Li-Sc co-doped h-BN-like ZnO (4.17% Li, 4.17% Sc of cation sites), constrained to be planar, unstressed, disorder represented by a single Zn44Li2Sc2O48 quasirandom cell / r2SCAN+rVV10 / average volume per cation: 22.47 Å3 / c/a ratio: 1.300
bare Mo(110), band of the symmetric Mo-C stretch of C bonded to three Mo, O and Ru (mixed with the skeletal bend at C bonded to three Mo, O and Ru; symmetric Ru-C stretch of C bonded to three Mo, O and Ru; the higher in wavenumber of 2 such; one mode per cell) at the reacting site after the step Ru(dmbd)(CO)3 → Ru(dmbd)(CO)2* + CO* (dmbd = 2,3-dimethylbutadiene), 1.1 nm² cell / GGA-PBEsol (remark: not checked against measurements; the product may have lower forms) / surface-normal component of the infrared intensity per cell: 13 km/mol
HfZrO4 (space group Pc), pair made of substitutional Mg on the Hf site and substitutional N on the O site, polar orthorhombic phase, Hf and Zr in alternate (001) planes, charge +3, at a 3-fold site of O, C1 symmetry, local vibrational mode: the highest of 3 / HSE06 at r2SCAN's lattice (remark: its lab check passed, but had no case like this) / vibrational frequency in the harmonic approximation: 1426 1/cm
CH2* → CH* + H* on Si-terminated TaSi2(10-12) with 15.7 Si/nm² preadsorbed, in-plane cell area 1.53 nm² / harmonic transition-state theory on rev-vdW-DF2 (remark: this method missed its lab check on clean surfaces' barriers; the surface itself rearranges; the layer rearranges into a higher form than its reference, and a lower one may exist; an adsorbed state may be short-lived; the layer has a lower arrangement that the search missed; the barrier may be too high, as the path starts above the reactants' lowest state; the layer is metastable; only an estimate, as no saddle converged) / log10 of the reverse rate constant in s⁻¹ at 300 °C, per site at unit coverages: 0.7